crystal; system; functional; remark; lower limit of log10(uptake rate on TiN(100) / uptake rate on SiO2) at 150 °C; log10(r_TiN(100)/r_SiO2) upper bound (150 °C)
bare TiN(100) vs. amorphous SiO2 (4.1 OH nm⁻²); "initial uptake of (2,4-dimethylpentadienyl)(ethylcyclopentadienyl)ruthenium after the inhibitor acetylacetone (enol) (100 Pa; a layer with a one-molecule gap in each cell wherever it stays), precursor at 10 Pa"; transition-state theory on optB88-vdW//r2SCAN+rVV10 (no better than guessing on published processes); "r2SCAN+rVV10 missed its lab check on sticking probabilities; first steps on ideal surfaces, not a film's selectivity; one patch of a glass that a learned potential made; the limits are for a further step that takes 1 s or no time; the slab has a lower form; this approach missed its lab check on selectivity; uptake on SiO2 is rough; uptake on TiN(100) may be too low"; -57.1; -52.8